Computed values

BaSb2O6 (P-31m), (10-10) surface, ending in half a plane of BaO2 over Sb, from the bulk band edges by hybrid DFT (HSE06) => conduction band minimum below the vacuum level 2.92 eV
BaGeTeO6 (P312, no. 149), fluorine atom occupying an oxygen lattice site by r2SCAN with HSE06 band edges (remark: further charges may be stable) => (+1/-1) charge transition level above the VBM 3.76 eV, (+1/-1) charge transition level below the CBM 1.26 eV
BaZn2Sb2 (Pnma, no. 62), (001)-oriented surface, top layer Sb, then Zn by r2SCAN+rVV10 => mean in-plane tensile surface stress 0.9 N/m
Zr4MnBi2 (I4/mcm), neutral Bi vacancy, Bi-rich by DFT (r2SCAN) => energy of formation 3.39 eV